{"compound": "Y2AlSb", "space_group": "Amm2", "method": "r2SCAN+rVV10", "D(EF) with spin-orbit interaction [per eV per atom]": 0.52}
{"compound": "Cs2RbNpF8", "space_group": "I-4m2", "method": "r2SCAN", "energy offset ΔE to the next same-spin valence band [eV]": 0.00, "depth of the opposite-spin valence-band top below the VBM [eV]": 1.67}
{"compound": "MnMgSb", "space_group": "Pnma, no. 62", "method": "r2SCAN", "Mn spin moment magnitude (with SOC) [μ_B]": 3.82}
{"compound": "Zn₂AuAg₄", "space_group": "Pbam, no. 55", "method": "r2SCAN", "unscreened intraband plasma energy [eV]": 6.97, "unscreened plasma energy (minimum over polarisation directions) [eV]": 6.27, "plasmonic FOM (−Re ε/Im ε) at 633 nm": 1.7, "total solar absorptance of an opaque surface [%]": 20, "T_vis of a 10 nm film [%]": 31, "bandwidth of hyperbolic dispersion [eV]": 0.00}